r2SCAN gives lutetium orthoniobate (LuNbO4) (C2/m, no. 12) (600 K) a median free path ℓ of the phonons that carry heat of 4.0 nm, a median vg of heat-carrying phonons of 2.8 km s⁻¹ and a median phonon lifetime (heat-carrying modes) of 1.3 ps.
r²SCAN + spin-orbit coupling predicts that mobile holes (h⁺) in trigonal GST225 (remark: The undoped crystal's own electrons and holes change the coefficient by 10 μV/K or more up to 10¹⁹ per cm³ at 300 K, up to 10²⁰ at 600 K and up to 10²⁰ at 900 K, and the second set's often at heavier doping and lower temperature too. Those values, of which some even have their sign reversed, hang on the gap, and on giving electrons and holes the same relaxation time. r2SCAN usually makes a gap too narrow) has a thermopower S with 1e+18 carriers/cm³ at 600 K of 16 uV/K and a thermopower S with 1e+21 carriers/cm³ at 600 K of 26 uV/K.
HSE06 + spin-orbit coupling predicts that In0.3125Al0.4375Ga0.25N/In0.1875Ga0.8125N on ZnO(0001) (remark: the electron barrier from the first layer into the second missed its lab check) has a conduction-band offset (In0.1875Ga0.8125N minus In0.3125Al0.4375Ga0.25N) of -0.119 eV.
HSE06 + spin-orbit coupling predicts that tungsten(IV) selenide (WSe2) (P-6m2, no. 187) has an intrinsic S at T = 600 K (DOS scattering model) of -31 uV/K and an intrinsic S at T = 900 K (DOS scattering model) of 115 uV/K.
r²SCAN + spin-orbit coupling predicts that intermetallic Ni3Pt (Cmmm, no. 65) has a m_orb(Pt) for M ∥ a of 0.099 Bohr magnetons.
r2SCAN gives Ca3PtGe3 (calcium platinum germanide) (C2/m, no. 12) a principal EFG component Vzz at the Pt site of 23.1 ×10²¹ V/m² and a quadrupole asymmetry parameter for platinum of 0.17.
r2SCAN predicts that a-Sc0.7Hf0.3O1.65 on Si (remark: a learned potential made the glass; this method failed its lab check) has a density of the insulating layer of 5.590 g/cm³ and an electronic contribution to the insulator's dielectric constant of 4.189.
r²SCAN+U predicts that CoAlF5 (Immm) has a heat of formation of -3.19 eV/atom.